WMoS₃Se (P3m1, #156), Sb incorporated on the Mo sublattice (Sb_Mo), on 1 of 4 sublattice sites by rVV10 (remark: doubtful) -> cell spin magnetic moment 0.996 μ_B